First-principles data

At the DFT-HSE06 level, ScGe2BiSe5 in P3m1 shows an electronic density of states near the Fermi level (within about 0.4 eV) of 0.157 states/eV per atom.
At the DFT (LDA) level, Cu3AgCo3 in P6_3mc shows an electronic density of states near the Fermi level (within about 0.4 eV) of 0.746 states/eV per atom, a spin polarization near E_F of -54.09 % and a maximum local spin moment of 1.645 μ_B.
At the DFT-HSE06 level, a neutral Zn-on-Ge antisite (site 1 of 2) in Zn3In2Ge3N8 in Cmm2 (32-atom cell) shows an electronic density of states near the Fermi level (within about 0.4 eV) of 0.178 states/eV per atom.
When AlMnGe (P4/nmm) is measured, the ordered moment is 1.7 μB (Cu2Sb type, for Mn, M(I) site). At the DFT (LDA) level, Cu2Sb-type AlMnGe in P4/nmm shows an electronic density of states near the Fermi level (within about 0.4 eV) of 0.625 states/eV per atom, a spin polarization near E_F of -32.58 % and a maximum local spin moment of 1.950 μ_B.